[HSE] wz-GaN:Mg,Si with 8.33% Mg and 8.33% Si as percentages of all cation sites, fully relaxed, single Ga40Mg4Si4N48 SQS, single domain (remark: the same calculation in r2SCAN+rVV10 missed its lab check): d33 = 2.8 pm/V, d31 = -1.4 pm/V, d15 = -3.0 pm/V, effective d33,f of a film clamped by its substrate, along c = 2.06 pm/V